| compound | system | theory | remark | N-N bond length [Å] | highest harmonic wavenumber of the defect's atoms, with the host held [cm-1] | mean Bader charge of that N [e] |
|---|---|---|---|---|---|---|
| an interstitial N2 molecule in amorphous In-Ga oxide (In:Ga = 1:5) | charge 0, as an N2 molecule, with N bonded to no metal, and N bonded to no metal | r2SCAN | a learned potential made the glass | 1.096 | 2374 | -0.03 |
| molecular N2 interstitial defect in amorphous GaZnO (Ga/Zn = 2/1) | charge 0, as an N2 molecule, with N bonded to no metal, and N bonded to Zn at 2.50 Å | r2SCAN | a learned potential made the glass | 1.095 | 2376 | -0.04 |